DFT results

## CsNbCl3 [#194]
MACE-MPA-0 (machine-learned potential) results
remark: doubtful: it relaxed to a cell whose proportions differ from the given one's by over 8%
c44: 6.90 GPa
Poisson's ratio from the Hill-averaged bulk and shear moduli: 0.304
vL (polycrystal): 2.464 km s⁻¹
S-wave velocity of the polycrystalline material: 1.308 km s⁻¹
Debye temperature from elastic wave velocities: 142.1 K